Calculated properties

crystal & functional & remark & result \\
\hline
amorphous Fe-B-Co alloy (23 at.% B and 20 at.% Co, balance Fe) & r2SCAN meta-GGA & a learned potential made the glass & density (d) 7.529 g/cm^3; average number of nearest neighbors per atom 12.2; avg. bond length 2.444 Å; per-atom formation energy 0.00451 eV atom⁻¹ \\
amorphous Ti-Ca alloy (36 at.% Ca, balance Ti) & r2SCAN meta-GGA & a learned potential made the glass & density (d) 2.873 g/cm^3; average number of nearest neighbors per atom 11.9; avg. bond length 3.261 Å; per-atom formation energy 0.268 eV atom⁻¹ \\
amorphous Si21Ag15Te56Se8 & r2SCAN+rVV10 & a learned potential made the glass & density (d) 5.420 g/cm^3; elastic modulus (E) 27.6 GPa; average number of nearest neighbors per atom 3.29; avg. bond length 2.681 Å; per-atom formation energy 0.00319 eV atom⁻¹ \\
a-Se-Ge-Te-S (27 at.% Ge, 20 at.% Te and 12 at.% S, balance Se) & r2SCAN+rVV10 & a learned potential made the glass & density (d) 4.274 g/cm^3; elastic modulus (E) 15.5 GPa; average number of nearest neighbors per atom 2.55; avg. bond length 2.420 Å; per-atom formation energy -0.145 eV atom⁻¹ \\
amorphous W-B-Ir alloy (39 at.% B and 11 at.% Ir, balance W) & r2SCAN meta-GGA & a learned potential made the glass & density (d) 16.08 g/cm^3; average number of nearest neighbors per atom 11.2; avg. bond length 2.563 Å; per-atom formation energy -0.00518 eV atom⁻¹ \\